Computed values

Q: What does r2SCAN+rVV10 shifted to the HSE06 gap give for CaYbBr4 (C2/m)?
A: The zero-frequency electronic refractive index is 1.78, the electronic part of the relative permittivity (εel) is 3.17, the index of refraction at 589 nm is 1.82, the double refraction at long wavelengths is 0.076, the birefringence value (Δn) at λ = 589 nm is 0.100 and the νd is 21.

Task: estimate the r2SCAN+rVV10 shifted to the HSE06 gap result for C6H5NS4 (P21/c).
Answer: zero-frequency electronic refractive index 2.01, electronic part of the relative permittivity (εel) 4.04, index of refraction at 589 nm 2.14, double refraction at long wavelengths 0.147, birefringence value (Δn) at λ = 589 nm 0.176 and νd 7.6